Calculated properties

VFePt2 (P4/mmm) was studied in r2SCAN, where its worst-axis ρ_0λ equals 33.8 ×10⁻¹⁶ Ω m².
CHfSnTi (P-6m2, no. 187) was studied in r2SCAN, where its centroid of the occupied Sn 5p PDOS (E_F = 0) equals -3.47 eV, its C 2p electron count per atom (filled states) equals 3.3 and its centroid of the occupied C 2p PDOS (E_F = 0) equals -3.83 eV.